Formula; Case; Method; Remark; Isotropic ⁸⁹Y hyperfine coupling a [MHz]; Axial ⁸⁹Y hyperfine coupling b (A∥ = a + 2b) [MHz]
cubic Y2O3; hafnium-on-yttrium substitution complexed with a zirconium-on-yttrium substitution, charge +1, spin 1/2, on the Y site with 6 O at a mean 2.28 Å and the Y site with 6 O at a mean 2.28 Å, about C1 symmetry, nucleus: Y with 6 O at 2.23 to 2.44 Å, 3.82 Å from the atom with the most spin; DD-PBE0 on HSE06 geometries; "hardly checked against measurements for such a metal; the isotropic part lacks core polarization"; -20.2; -2.65